First-principles data

| Compound | Space group | System | Method | Remark | Result | expt. |
|---|---|---|---|---|---|---|
| Na2CaO2 | P-3m1 | - | GGA-PBEsol | - | lowest optical phonon at the zone centre (negative if imaginary) 168.2 cm⁻¹; mean electronic relative permittivity 3.422; mean lattice thermal conductivity at 300 K 5.534 W/(m K); lattice thermal conductivity across the c axis at 300 K 5.842 W/(m K); lattice thermal conductivity along the c axis at 300 K 4.917 W/(m K); mean lattice thermal conductivity at 300 K with a single isotope of each element 5.547 W/(m K) | - |
| LiAg3I4 | I-42m | +3% biaxial strain in the (001) plane | HSE | - | calculated band gap 3.00 eV | - |
| InGaSTe2 | Cc | -1% biaxial strain in the (001) plane | r²SCAN | - | energy relative to the unstrained cell 1.109 meV/atom; mean in-plane stress, positive in tension -0.577 GPa | - |
| ordered Ge0.25Sn0.625Si0.125 | Cmm2 | +3% biaxial (001) strain at constant perpendicular cell length | GGA-PBEsol | without LO-TO splitting | highest zone-center phonon 308 cm⁻¹ | - |
| CuAu-type CuGaSe2 | - | - | rVV10 | - | lowest optical phonon at the zone centre (negative if imaginary) 62.85 cm⁻¹ | - |
| NiSiP2 | P-4m2 | - | PET-OMat-S (machine-learned potential) | - | bulk modulus 105 GPa | - |
| PbHg2MgS4 | I-4 | - | r²SCAN | - | formation energy -0.62 eV per atom | - |
| Cs2SnBrCl3I2 | Fmm2 | +3% biaxial (100) strain at constant perpendicular cell length | HSE | - | calculated smallest direct gap 2.023 eV | - |
| cubic ZrC | - | - | PET-OMAD-S (machine-learned potential) | without LO-TO splitting | highest zone-center phonon 399 cm⁻¹ | zone-centre TO phonon 13 THz, or 434 cm⁻¹ (zone-centre optical mode, TO and LO not distinguished) |
| Rb3GaP2O8 | C2/m | - | r2SCAN+D4 | - | calculated smallest direct gap 5.278 eV | - |
| Mg2Ge3O8 | C2/m | - | GGA-PBEsol | - | static dielectric constant 10.0 | - |
| Ga2Te5 | I4/m | - | r²SCAN | - | lowest optical phonon at the zone centre (negative if imaginary) 64.29 cm⁻¹; mean lattice thermal conductivity at 300 K 2.898 W/(m K); lattice thermal conductivity across the c axis at 300 K 2.233 W/(m K); lattice thermal conductivity along the c axis at 300 K 4.228 W/(m K); mean lattice thermal conductivity at 300 K with a single isotope of each element 2.948 W/(m K) | - |
| ordered In0.5Al0.5N | R3m | - | HSE | - | calculated band gap 1.67 eV | In0.5Al0.5N (alloy, wurtzite, P63mc): optical gap 2.56 eV (film, sputtered on sapphire, degenerate n-type 10^20-10^21 cm-3, Burstein-Moss shifted) |
| HfZr2Ru3 | P4/mmm | -3% strain applied along the [001] axis | GGA-PBEsol | - | density of states within about 0.2 eV of the Fermi level 0.306 states/eV per atom; energy relative to the unstrained cell 15.20 meV/atom; uniaxial stress, positive in tension -9.878 GPa | - |
| TiZnNi6 | Cmmm | - | r²SCAN | - | volume 11.2 Å³ per atom | - |
| CuNbO3 | R-3 | - | r²SCAN | doubtful | hole mass (harmonic mean over directions) 4.714 m_e | - |
| TiTaV2Ge2 | P4mm | - | r²SCAN | - | resistivity times mean free path, ρλ (along c) 28.45 10⁻¹⁶ Ω m² | - |
| ordered Mg0.2Zn0.8 | I4/m | - | GGA-PBEsol | without LO-TO splitting | highest zone-center phonon 252 cm⁻¹ | - |
| pyrochlore Lu2Hf2O7 | - | - | r2SCAN+D3(BJ) | - | lowest optical phonon at the zone centre (negative if imaginary) 21.47 cm⁻¹; mean electronic relative permittivity 4.286; long-wavelength refractive index (mean over directions) 2.070; birefringence (extraordinary less ordinary index) 0.000 | - |
| CoFePt2 | I-4m2 | - | PBEsol+DMFT | not the ground state | largest lasting moment of a d shell in the paramagnet 2.683 μB; largest instantaneous moment of a d shell 2.884 μB | - |
| ScPdP | P-62m | - | optB86b-vdW | - | density of states within about 0.2 eV of the Fermi level 0.179 states/eV per atom | - |
| AgAu5TaNbS8 | P-4m2 | - | PET-MAD-S 1.6 (machine-learned potential) | - | highest zone-centre vibration of the computed cell 391.5 cm⁻¹; energy of mixing from Ag6TaNbS8 and Au6TaNbS8 in the P-4m2 structure -1.815 meV/atom | - |
| BaRh2GeAs | I4mm | - | r²SCAN | - | lowest optical phonon at the zone centre (negative if imaginary) 79.03 cm⁻¹ | - |
| ScAu4Sn | P6/mmm | - | PET-OMat-S (machine-learned potential) | without LO-TO splitting | highest zone-center phonon 197 cm⁻¹ | - |